DFT results

Formula	Case	Theory	Remark	Result
cubic CeO₂(111) with a cubic LaSn₃(111) overlayer	-	r2SCAN+rVV10	-	shortest interfacial contact distance 2.16 Å; interfacial dipole -0.69 eV
film of NbAu₂ on AlN(0001)	-	r2SCAN with HSE06 band edges	this method failed its lab check	Schottky barrier to the conduction band 2.51 eV; Schottky barrier to the valence band 3.10 eV
film of MoAl₅ on InAlP₂(001)	-	r2SCAN	-	interface energy E_int 0.87 J m⁻²
amorphous Al₀.₉Zn₀.₁O₁.₄₅/4H-SiC interface	-	dielectric-dependent PBE0	a learned potential made the glass	computed gate dielectric bandgap 6.820 eV
Pnma Zr3N4(100) on I41/a BaAu2O4(100)	-	r2SCAN+rVV10	-	interfacial work of separation 3.28 J m⁻²; shortest interfacial contact distance 1.95 Å; interfacial dipole 0.32 eV
Cu(001)/TaN-terminated Ta₂N(112̄1) stack	-	r2SCAN+rVV10	-	interfacial work of separation 3.34 J m⁻²; Wad (capped at 2γ_metal) 3.34 J m⁻²; equilibrium contact angle 49 °; vertical distance across the interface 2.09 Å
tetragonal BiOCl(001)/orthorhombic Ca₃Ti₂O₇(100) interface	-	r2SCAN+rVV10 with HSE06 band edges	-	valence-band edge of BiOCl above that of Ca₃Ti₂O₇ -2.67 eV
V on InAlP2(110)	-	r2SCAN with HSE06 band edges	this method failed a lab check: a barrier's change between two contacts on one III–V crystal; this method failed a lab check: a barrier's change between two nitrides or other such compounds on Si or Ge	Schottky barrier to the conduction band 1.19 eV; Schottky barrier to the valence band 1.04 eV
tetragonal PtS(112)/rhombohedral CaMgC₂O₆(101̄4) interface	-	r2SCAN+rVV10 with HSE06 band edges	-	valence-band edge of PtS above that of CaMgC₂O₆ 3.47 eV; conduction-band edge of PtS above that of CaMgC₂O₆ -2.16 eV
cubic Fe(100) with an orthorhombic PbZrO₃(001) (distorted by relaxation) overlayer	-	r2SCAN+rVV10	an idealized interface; this method failed its lab check	clamped-ion inverse interface capacitance -1.3 m²/F; ΔEOT in the optical (ion-clamped) limit -0.5 Å
monoclinic Al₂O₃(100) with a tetragonal MgF₂(100) overlayer	-	r2SCAN+rVV10	-	interfacial work of separation 0.81 J m⁻²; shortest interfacial contact distance 1.86 Å; interfacial dipole 1.03 eV
substitutional In impurity (Ge or Si site) at the Si₀.₇₅Ge₀.₂₅-on-Si(110) interface	0.6×10¹⁴ per cm²	r2SCAN	the alloy is an ordered stand-in	impurity energy at the interface relative to the Si interior -0.11 eV; impurity segregation energy (interface minus bulk Si₀.₇₅Ge₀.₂₅) 0.01 eV